DFT results

At the r²SCAN level, TiPdAs in P-62m shows a calculated band gap of 0.00 eV.
According to HSEsol, PbIBr in Pnma has an energy of formation of -0.83 eV per atom.